{"formula": "orthorhombic AlBMgO₄", "sg": "Pnma", "xc": "DFT-r2SCAN", "crystallographic density Dx [g/cm^3]": 3.46, "decomposition energy ΔEd (compound minus competing phases) [meV per atom]": -12, "cohesive energy per atom [eV per atom]": 6.29, "expt.": "density = 3.49 g/cm³ (sinhalite)"}
{"formula": "rock-salt YS", "sg": "Fm-3m", "xc": "DFT-PBEsol", "logarithmic average phonon frequency ω_log [meV]": 16.1, "clean-limit London penetration depth [nm]": 36, "ξ0 (clean limit) [nm]": 322, "superconducting gap anisotropy on the Fermi surface [%]": 60, "λ⟨ω²⟩ [meV²]": 230}
{"formula": "(100) tetragonal ordered CdTe₀.₅S₀.₅ surface", "sg": "P-4m2", "xc": "r2SCAN+rVV10", "specific surface energy [J/m^2]": 0.42}
{"formula": "cubic neodymium copper gallium oxide (NdCu₃Ga₄O₁₂)", "sg": "Im-3", "xc": "r2SCAN+U with independent particles and r2SCAN+U's gap", "polarization anisotropy of the absorption onset [eV]": 0.00, "ε∞ (IPA)": 7.57, "α(589 nm) [per μm]": 51.82, "photovoltaic efficiency limit for an absorber thickness of 30 nm [%]": 21.94}
{"formula": "(10-14) rhombohedral AsSc₂Se surface", "sg": "R-3m", "xc": "DFT-r2SCAN", "specific surface energy [J/m^2]": 0.63}
{"formula": "rhombohedral niobium nitride (Nb₃N₂)", "sg": "R-3c", "case": "temperature: 300, mass of: N, mass: 42.0", "xc": "Boltzmann equation in r2SCAN, with N's mass set to 42", "remark": "without scattering by electrons; metallic, and in good metals electrons carry most of the heat; the lattice part leaves out scattering by electrons, so may be too high", "b-axis lattice thermal conductivity at 300 K (BTE, r2SCAN) with the atomic mass of one element changed [W/mK]": 29.77, "κph ∥ c (300 K, phonon BTE, DFT-r2SCAN, modified mass for one element) [W/mK]": 30.24}
{"formula": "orthorhombic gadolinium telluride (Gd₄Te₇)", "sg": "Pban", "xc": "DFT-r2SCAN", "crystallographic density Dx [g/cm^3]": 7.46, "decomposition energy ΔEd (compound minus competing phases) [meV per atom]": 37, "cohesive energy per atom [eV per atom]": 4.38, "Fermi-level density of states [per eV per atom]": 0.27}
{"formula": "Tm4NiTl", "sg": "F-43m", "xc": "r2SCAN, with independent particles", "optical constant k of the film at 365 nm": 2.57, "index of refraction of the film at 365 nm": 1.90}
{"formula": "rhombohedral Fe₇Pt₆ intermetallic", "sg": "R-3m", "case": "(02-21) facet", "xc": "DFT-r2SCAN", "specific surface energy [J/m^2]": 1.92}
{"formula": "monoclinic Bi₂ClScSe₄", "sg": "C2/m", "xc": "r2SCAN+rVV10", "bulk modulus K [GPa]": 35}
{"formula": "hexagonal CFO₃RbSr", "sg": "P-6m2", "xc": "DFT-r2SCAN", "crystallographic density Dx [g/cm^3]": 3.60, "decomposition energy ΔEd (compound minus competing phases) [meV per atom]": -9, "cohesive energy per atom [eV per atom]": 5.40}
{"formula": "monoclinic hafnium copper silicide (Hf₄CuSi₄)", "sg": "C2/m", "xc": "DFT-r2SCAN", "cell volume per atom [Å3/atom]": 16.3}
{"formula": "tetragonal calcium palladium hydride (Ca₂PdH₄)", "sg": "I4/mmm", "xc": "HSEsol", "magnetic moment per atom [μB per atom]": 0.00}
{"formula": "orthorhombic hafnium oxide (Hf₂O)", "sg": "Pnnm", "xc": "Meep, on r2SCAN", "wire-grid PER at 365 nm [dB]": 26.6, "TM transmittance of the wire-grid polarizer at 365 nm [%]": 66}
{"formula": "(10-10) hexagonal cadmium telluride surface", "xc": "r2SCAN+rVV10", "specific surface energy [J/m^2]": 0.33}
{"formula": "tetragonal NaPPdS₄", "sg": "I4/mcm", "xc": "BSE on r2SCAN", "X-ray linear dichroism (XLD) at the phosphorus K edge [Mb]": 0.60, "Bethe-Salpeter exciton binding energy Eb of the first P 1s absorption peak [eV]": -0.1}
{"formula": "orthorhombic silver metasilicate (Ag₂SiO₃)", "sg": "Cmc2₁", "xc": "r2SCAN, static, by perturbation theory", "powder-averaged static SHG coefficient [pm/V]": 7.967, "largest static nonlinear optical coefficient d for parallel polarisations [pm/V]": 9.70}
{"formula": "orthorhombic samarium indium sulfide (SmInS₃)", "sg": "Pnma", "xc": "r2SCAN+rVV10", "remark": "4f moments left out", "magnetic moment per atom [μB per atom]": 0.00}
{"formula": "rhombohedral aluminum monosulfide (AlS)", "sg": "R3m", "xc": "AMSET without the carriers' screening of phonons (r2SCAN's bands fitted to HSE06's, with spin-orbit coupling)", "AMSET thermopower at 600 K for 10¹⁹ cm⁻³ hole doping [μV/K]": 499, "hole POP scattering rate at 600 K (undoped crystal) [per ps]": 152.2}
{"formula": "orthorhombic cobalt platinum oxide (CoPt₃O₆)", "sg": "Cmmm", "xc": "r2SCAN+U", "largest atomic magnetic moment [μ_B]": 2.66, "net magnetization [T]": 0.00, "FM stabilisation energy against the most favourable competing order [meV per magnetic atom]": -4}
{"formula": "trigonal zirconium niobium carbide (Zr₂NbC₃)", "sg": "P-3m1", "xc": "DFT-r2SCAN", "room-temperature resistivity [μΩ·cm]": 29.5}
{"formula": "orthorhombic Al₅Sb₃Te₃", "sg": "Pmm2", "case": "temperature: 600", "xc": "Boltzmann equation in r2SCAN+rVV10", "average κL at 600 K (BTE, r2SCAN) [W/mK]": 3.58, "600 K lattice thermal conductivity (LTC) in the lowest-κ direction from r2SCAN Boltzmann transport calculations [W/mK]": 2.41, "lattice thermal conductivity anisotropy ratio κ_max/κ_min at 600 K (BTE, r2SCAN)": 2.21, "r2SCAN BTE mode-averaged phonon linewidth normalized by frequency at 600 K [%]": 1.26, "wave-like tunneling fraction of the lattice thermal conductivity at 600 K from the Boltzmann transport equation with r2SCAN [%]": 3.11}
{"formula": "orthorhombic copper thiophosphate (Cu₃PS₄)", "sg": "Pmn2₁", "xc": "DFT-r2SCAN", "max. principal κL (300 K, BTE, r2SCAN) [W/mK]": 6.00}
{"formula": "(10-10) hexagonal BMn₆Si₂ surface", "sg": "P-62m", "xc": "DFT-r2SCAN", "work function φ [eV]": 4.14}